Calculated properties

compound & system & theory & remark & r(As-H) [angstrom] & distance from adsorbate As to the bonded surface Hf atom [angstrom] & Δz above the uppermost heavy atom of the adsorbate-free surface [angstrom] \\
\hline
aminated monoclinic HfO2(001), with 3.8 bridging NH2 and 3.8 bridging OH per nm² & As atom (bonded to 3 H, and to Hf of the surface) of intact adsorbed AsH3, coverage 0.95 per nm² & r2SCAN+rVV10 & the surface is metastable, as it has a lower form & 1.51 & 3.16 & 1.6 \\